Simulation summary

reaction Ru(C6H6)(chd)* → Ru(C6H6)* + chd* on Ru(0001) precovered with 7.5 H per nm², 1.59 nm² cell, chd: 1,3-cyclohexadiene
functional: harmonic transition-state theory on optB88-vdW//rev-vdW-DF2
remark: the same calculation in rev-vdW-DF2 missed its lab check on clean surfaces' barriers; only an estimate, as no saddle converged; may be too fast, as any rise to the separated fragments isn't counted
decadic logarithm of the forward rate coefficient in s⁻¹ at 200 °C: -19.8
decadic logarithm of the forward rate coefficient in s⁻¹ at 300 °C: -13.9
decadic logarithm of the forward rate coefficient in s⁻¹ at 400 °C: -9.7
log10(sr) at 300 °C, with sr the reactive sticking coefficient without blocking by the layer: -18.3

rutile polymorph of TiO2, (100) film at +0.5% biaxial strain, space group Pnnm
functional: r2SCAN+rVV10
remark: not checked against measurements
E(strained) − E(stress-free): 1.8 meV per formula unit
⟨σ∥⟩ (tension positive): 1.7 GPa